Calculated properties

Calculations on a Ga atom (bonded to 5 O; 2.46 Å from the defect) at interstitial H (charge -1; as H on metal; nearest metals Ga at 1.7 Å, In at 2.1 Å, Ga at 2.5 Å, Ga at 3.1 Å and Ga at 3.4 Å) in amorphous ternary oxide containing indium and gallium in a mole ratio of 1 to 2 with LAK on r2SCAN geometries (remark: such values missed their lab check; a learned potential made the glass; usually not the lowest form at this charge) yield a quadrupole coupling C_Q of ⁷¹Ga of 22.7 MHz.

With LAK on r2SCAN geometries, we obtain for a Ga atom (bonded to 4 O; 3.39 Å from the defect) at an O vacancy holding one H (charge +1; as H on metal; the missing O was bonded to 3 Ga; nearest metals Ga at 1.7 Å, Ga at 2.3 Å, Ga at 2.5 Å, Ga at 2.9 Å and Ga at 3.3 Å) in amorphous ternary oxide containing gallium and zinc in a mole ratio of 5 to 1 (remark: such values missed their lab check; a learned potential made the glass; the sign means little, as η is near 1) a quadrupole coupling C_Q of ⁷¹Ga of -11.4 MHz.

Calculations on a Ga atom (bonded to 4 O; 3.27 Å from the defect) at interstitial H (charge -1; as H on metal; nearest metals Zn at 1.7 Å, Zn at 1.7 Å, Zn at 3.2 Å, Ga at 3.3 Å and Ga at 3.3 Å) in amorphous Ga-Zn oxide (Ga:Zn = 1:1) with LAK on r2SCAN geometries (remark: such values missed their lab check; a learned potential made the glass; usually not the lowest form at this charge) yield a quadrupole coupling C_Q of ⁷¹Ga of 16.0 MHz.

Calculations on a Ga atom (bonded to 4 O and 1 H; to 4 O without the defect; 1.76 Å from the defect) at interstitial H (charge -1; as H on metal; nearest metals Ga at 1.7 Å, Ga at 1.8 Å, Ga at 2.7 Å, Ga at 3.2 Å and Ga at 3.2 Å) in amorphous ternary oxide containing indium and gallium in a mole ratio of 1 to 5 with HSE06 on r2SCAN geometries (remark: such values missed their lab check; a learned potential made the glass; usually not the lowest form at this charge) yield a quadrupole coupling C_Q of ⁷¹Ga of 19.7 MHz.

Calculations on a Ga atom (bonded to 4 O; 3.35 Å from the defect) at an O vacancy holding one H (charge -1; as H on metal; the missing O was bonded to 3 Ga; nearest metals Ga at 1.6 Å, Ga at 1.9 Å, Ga at 2.1 Å, Ga at 3.2 Å and Ga at 3.4 Å) in a-Ga₂O₃ with r²SCAN (remark: such values missed their lab check; a learned potential made the glass; metals trap two of the electrons) yield a quadrupole coupling C_Q of ⁷¹Ga of 12.2 MHz and a field-gradient asymmetry η of 0.72.

Calculations on a Ga atom (bonded to 4 O; 2.28 Å from the defect) at interstitial H (charge +1; as a hydroxyl; nearest metals Ga at 2.3 Å, Ga at 2.5 Å, In at 2.7 Å, In at 2.8 Å and Ga at 3.3 Å) in amorphous In-Ga oxide (In:Ga = 1:1) with r²SCAN (remark: such values missed their lab check; a learned potential made the glass; includes a lasting rearrangement of the glass) yield a quadrupole coupling C_Q of ⁷¹Ga of -19.4 MHz and a field-gradient asymmetry η of 0.31.

With HSE06 on r2SCAN geometries, we obtain for a Ga atom (bonded to 4 O; 3.03 Å from the defect) at interstitial H (charge -1; as a hydroxyl; nearest metals Ga at 2.3 Å, Ga at 2.4 Å, In at 2.6 Å, In at 2.8 Å and Ga at 3.0 Å) in amorphous ternary oxide containing indium and gallium in a mole ratio of 2 to 1 (remark: such values missed their lab check; a learned potential made the glass; it may ionize in a larger cell; metals trap two of the electrons, and in HSE06 such forms are almost never as stable as charge +1; includes a lasting rearrangement of the glass) a quadrupole coupling C_Q of ⁷¹Ga of 24.3 MHz.

Calculations on a Ga atom (bonded to 5 O at 1.91 to 1.99 Å) in amorphous In-Ga-Zn oxide (In:Ga:Zn = 1:4:1) (defect-free, quenched sample 7) with HSE06 on r2SCAN geometries (remark: such values missed their lab check; a learned potential made the glass) yield a quadrupole coupling C_Q of ⁷¹Ga of 17.1 MHz.